PBEsol+U run on Be3ZnSe4 [P-43m], Ag substituting for Zn, 1 in 8 (remark: doubtful) finished: total magnetic moment per cell = 0.000 Bohr magnetons, max. atomic spin moment ms = 0.000 Bohr magnetons
r²SCAN run on tetragonal zircon bismuth vanadate [I41/amd], Cr substituting for vanadium, 1 in 6 finished: total magnetic moment per cell = 1 Bohr magnetons, max. atomic spin moment ms = 0.806 Bohr magnetons